Calculated properties

Compound  Space group  System  Theory  Computed band gap [eV]  lab value
wurtzite ZnS  P63mc  +1.5% biaxial strain in the (0001) plane, other dimensions held  rSCAN  2.69  unstrained ZnS (2H, P63mc): band gap = 3.91 eV (2 K, gap at Gamma)
rhombohedral Sb  -  -  PBEsol+D3  0.00  Sb (amorphous): band gap = 0.1 eV